{"compound": "MgCdTe2", "space_group": "P-4m2", "method": "PET-OMat-S (machine-learned potential)", "heat of formation [eV atom⁻¹]": -0.7}
{"compound": "Hg2Zn2Se2TeS", "space_group": "P3m1", "system": "1/1 superlattice", "method": "Stillinger-Weber (force field)", "C44 [GPa]": 22.24, "Poisson's ratio νH in the Hill approximation": 0.339, "vL (polycrystal) [km s⁻¹]": 3.819, "isotropic aggregate VS [km s⁻¹]": 1.885, "Debye temperature ΘD from the average sound velocity [K]": 213.3}